DFT results

r2SCAN predicts that AgAu2Sc3 in P4/mmm has a density of 8.988 g/cc, a mean nearest-neighbor separation of 2.930 Å, a lattice constant a of 3.405 Å, a lattice parameter c of 10.15 Å and an average distance from the Au site to its 8 nearest neighbors of 2.930 Å.
r2SCAN gives V2Sr3Se7 in I4/mmm a density of 4.956 g/cc, a mean nearest-neighbor separation of 2.657 Å, a lattice constant a of 4.776 Å, a lattice parameter c of 26.95 Å and an average distance from the V site to its 5 nearest neighbors of 2.430 Å.
r2SCAN+D3(BJ) gives Pt2VSe6 in P-3m1 a density of 8.091 g/cc, a mean nearest-neighbor separation of 2.513 Å, a lattice constant a of 3.668 Å, a lattice parameter c of 16.12 Å and an average distance from the Se site to its 3 nearest neighbors of 2.514 Å.
HSE06 gives Pd2BaTe4 in P21/m a density of 6.444 g/cc, a mean nearest-neighbor separation of 2.754 Å, a lattice constant a of 7.346 Å, a b-axis length of 7.691 Å, a lattice parameter c of 8.209 Å and an interaxial angle β in the conventional cell of 107.0 deg.
r2SCAN gives Ni in Pm-3n a density of 9.070 g/cc, a mean nearest-neighbor separation of 2.272 Å, a lattice constant a of 4.413 Å and a d_avg (Ni site to first-shell neighbours) of 2.543 Å. When Ni (cubic, Fm-3m) is measured, the density is 8.9 g/cm³ (293 K).
HSE06+D3 predicts that C2H8FNOGe in P-1 (at 4.5 GPa) has a density of 2.356 g/cc, a mean nearest-neighbor separation of 1.277 Å and an average distance from the F site to its 2 nearest neighbors of 2.022 Å.
HSE06 gives CaSrNaKCl6 in R3 a density of 2.211 g/cc, a mean nearest-neighbor separation of 2.815 Å, a lattice constant a of 7.370 Å, a lattice parameter c of 19.27 Å and an average distance from the Cl site to its 4 nearest neighbors of 2.931 Å.
PBEsol gives V2ZrN in Cmmm a density of 6.587 g/cc, a mean nearest-neighbor separation of 2.053 Å, a lattice constant a of 4.532 Å, a b-axis length of 7.979 Å, a lattice parameter c of 2.888 Å and an average distance from the V site to its 2 nearest neighbors of 1.982 Å.
r2SCAN+D3(BJ) gives HfS2 in P-6m2 a density of 5.912 g/cc, a mean nearest-neighbor separation of 2.553 Å, a lattice constant a of 3.513 Å and an average distance from the Hf site to its 6 nearest neighbors of 2.554 Å. When HfS2 (P-3m1) is measured, the density is 6.03 g/cm³.
r2SCAN+rVV10 predicts that C6H18Br2N2Pd in C2/m has a density of 2.192 g/cc, a mean nearest-neighbor separation of 1.205 Å, a lattice constant a of 8.992 Å, a b-axis length of 8.602 Å, a lattice parameter c of 7.535 Å and an interaxial angle β in the conventional cell of 92.23 deg.
r2SCAN predicts that SnHfBa3O7 in I4mm has a density of 7.280 g/cc, a mean nearest-neighbor separation of 2.238 Å, a lattice constant a of 4.161 Å, a lattice parameter c of 21.64 Å and a d_avg (Ba site to first-shell neighbours) of 2.895 Å.
r2SCAN gives Pb3SnO in Pm-3m a density of 9.763 g/cc, a mean nearest-neighbor separation of 2.733 Å, a lattice constant a of 5.048 Å and an average distance from the Sn site to its 12 nearest neighbors of 3.570 Å.
r2SCAN predicts that Cd3MgS2Se2 in R3m has a density of 5.762 g/cc, a mean nearest-neighbor separation of 2.737 Å, a lattice constant a of 3.901 Å, a lattice parameter c of 38.28 Å and an average distance from the Cd site to its 6 nearest neighbors of 2.781 Å.
r2SCAN gives MoVB3 in Amm2 (Amm2 order with 56% unlike pairs) a density of 6.768 g/cc and a mean nearest-neighbor separation of 1.970 Å.
r2SCAN gives WGe2 in I4/mmm a density of 12.09 g/cc, a mean nearest-neighbor separation of 2.672 Å, a lattice constant a of 3.323 Å, a lattice parameter c of 8.184 Å and a min. NN distance for W of 2.700 Å. Experiment gives WGe2 (I4/mmm) a density of 12.1 g/cm³ (MoSi2 type, X-ray density, Ge-rich limit of homogeneity range, X-ray powder diffraction) and a = 3.32, c = 8.192 Å (β, MoSi2 type, synthesised at high pressure).
r2SCAN+rVV10 predicts that MgAg2C2O6 in P-3 has a density of 4.683 g/cc, a mean nearest-neighbor separation of 1.550 Å, a lattice constant a of 5.062 Å, a lattice parameter c of 5.753 Å and an average distance from the Mg site to its 6 nearest neighbors of 2.075 Å.
r2SCAN gives Sn2Mg2SiO8 in C2/m a density of 4.999 g/cc, a mean nearest-neighbor separation of 1.913 Å, a lattice constant a of 11.83 Å, a b-axis length of 3.047 Å, a lattice parameter c of 9.662 Å and an interaxial angle β in the conventional cell of 122.5 deg.
PBEsol predicts that LiH3N3C3Se3Cl in R3m has a density of 2.386 g/cc, a mean nearest-neighbor separation of 1.431 Å, a lattice constant a of 8.926 Å, a lattice parameter c of 10.90 Å and a d_avg (Se site to first-shell neighbours) of 1.800 Å.
r2SCAN+D3(BJ) gives Bi4Te3 in R-3m a density of 8.255 g/cc, a mean nearest-neighbor separation of 3.090 Å, a lattice constant a of 4.442 Å, a lattice parameter c of 86.09 Å and a d_avg (Te site to first-shell neighbours) of 3.165 Å. In experiments on Bi4Te3 (pilsenite, R-3m), the density is 8.45 g/cm³.
r2SCAN+rVV10 gives PbGeBr4 in P2/m a density of 5.178 g/cc, a mean nearest-neighbor separation of 2.866 Å, a lattice constant a of 6.326 Å, a b-axis length of 4.155 Å, a lattice parameter c of 7.315 Å and an interaxial angle β in the conventional cell of 90.71 deg.
r2SCAN gives Sc6C3N2 in R-3m a density of 3.292 g/cc, a mean nearest-neighbor separation of 2.112 Å, a lattice constant a of 3.705 Å, a lattice parameter c of 42.49 Å and a d_avg (Sc site to first-shell neighbours) of 2.148 Å.
r2SCAN gives CuSe in I4/m a density of 5.720 g/cc, a mean nearest-neighbor separation of 2.350 Å, a lattice constant a of 8.216 Å, a lattice parameter c of 4.903 Å and an average distance from the Cu site to its 4 nearest neighbors of 2.431 Å. Experimentally, CuSe (klockmannite, P63/mmc) has a density of 6.122 g/cm³ (298 K, X-ray density).
r2SCAN gives Zr3N in P6322 a density of 6.519 g/cc, a mean nearest-neighbor separation of 2.268 Å, a lattice constant a of 5.666 Å, a lattice parameter c of 5.272 Å and an average distance from the Zr site to its 2 nearest neighbors of 2.268 Å.
HSE06+D3 gives C14H14F2N2OZn in P-1 a density of 1.692 g/cc, a mean nearest-neighbor separation of 1.207 Å, a lattice constant a of 7.555 Å, a b-axis length of 8.741 Å, a lattice parameter c of 9.960 Å and a d_avg (F site to first-shell neighbours) of 1.872 Å.